DFT results

PbSnTe2 in P-1, ordered variant in P-1 / N12 (remark: doubtful: it includes the strain energy of another functional's geometry) / energy relative to the ordered Amm2 structure 1.094 meV atom⁻¹
HfSi3C4 in P-43m, Imm2-ordered, unlike-pair fraction 50% / LDA (VWN) (remark: doubtful: it includes the strain energy of another functional's geometry) / energy relative to the ordered Amm2 structure 1.288 meV atom⁻¹
Yb3Ag2HgGe3 in Cm / DFT (PBEsol) / energy relative to the ordered Amm2 structure 3.011 meV atom⁻¹
RuPd3Ir2Si3 in Ima2 / HSE12s+SOC (remark: doubtful: it includes the strain energy of another functional's geometry) / energy relative to the ordered Amm2 structure 2.826 meV atom⁻¹
Cd2Hg2SeTe3 in Ima2 / DFT (r2SCAN) / energy relative to the ordered Amm2 structure 7.299 meV atom⁻¹
Sn2GeSi5 in P1 / WC (remark: doubtful: it includes the strain energy of another functional's geometry) / energy relative to the ordered Amm2 structure 5.453 meV atom⁻¹
BaSrZr2O6 in P4/mmm / PET-OMAD-S (machine-learned potential) (remark: doubtful: the cells may differ in a second way, such as a distortion that only some of them made, so their differences needn't come from the stated change) / energy relative to the ordered Amm2 structure 2.208 meV atom⁻¹
InGa2BP4 in P1 / hybrid DFT (HSE06) / energy relative to the ordered Amm2 structure -11.37 meV atom⁻¹
La3Rh2ZnGa2 in Ima2 / HSE12s (remark: doubtful: it includes the strain energy of another functional's geometry) / energy relative to the ordered Amm2 structure -1.290 meV atom⁻¹
SrLaAgZn in Pm, Pm-ordered, unlike-pair fraction 75% / PET-MAD-S 1.6 (machine-learned potential) / energy relative to the ordered Amm2 structure -7.762 meV atom⁻¹
GaAl3P2As2 in Cmm2 / MS2 (remark: doubtful: it includes the strain energy of another functional's geometry) / energy relative to the ordered Amm2 structure -0.059 meV atom⁻¹
Zr2Ti2Fe2As3 in Ima2 / r2SCAN+rVV10 (remark: doubtful: it includes the strain energy of another functional's geometry) / energy relative to the ordered Amm2 structure 49.64 meV atom⁻¹